DFT results

trigonal PbHgSeTe in P3m1 by revTPSS → average volume per atom 37 Å³ per atom
orthorhombic ordered Ta0.25Nb0.75Ni2Cu in Fmm2 by DFT-r2SCAN → average volume per atom 12 Å³ per atom
O3-NaCoO2, +0.5% uniaxial strain along [1-100] by WC → average volume per atom 9 Å³ per atom
rhombohedral ordered Mg0.25Cd0.5Zn0.25Te in R3m, -2.25% biaxial strain in the (0001) plane by DFT-r2SCAN → average volume per atom 32 Å³ per atom
Zr2InN MAX phase, +6.75% shear strain between [0001] and [1-100] by PET-OMat-S (machine-learned potential) → strain energy per atom 17.68 meV atom⁻¹, shear stress 4.618 GPa
TiAl3-type Pd3In in I4/mmm by PET-OMat-S (machine-learned potential) → average volume per atom 16 Å³ per atom
orthorhombic ordered MnAl1.5Ga1.5 in C222, +2.4% biaxial strain in the (001) plane by DFT-PBEsol → magnetic moment 0.5 μ_B/atom
orthorhombic BaFePtP2 in F222 by BLYP (remark: doubtful: it includes the strain energy of another functional's geometry) → ΔH_f -0.7 eV per atom